DFT results

ordered HfSSe₀.₅Te₀.₅ (space group Pm)
functional: PBE+D3(BJ)
volume: 24.1 Å³/atom

ordered CdS₀.₄Se₀.₆ (space group C2/m), [100], [010] shear strain component = +4.5%
functional: rSCAN
density of states within about 0.2 eV of the Fermi level: 0.030 states/eV per atom

NbMoN2 (space group P-6m2), +2% biaxial strain in the (0001) plane, other dimensions held
functional: DFT (PBE)
density of states within about 0.2 eV of the Fermi level: 0.500 states/eV per atom
mean Fermi velocity: 3.611 10⁵ m/s
energy relative to the unstrained cell: 19.48 meV/atom
mean in-plane stress, positive in tension: 14.11 GPa

TaTi3Si4 (space group Pmmm)
functional: PET-OMAD-S (machine-learned potential)
volume: 14.6 Å³/atom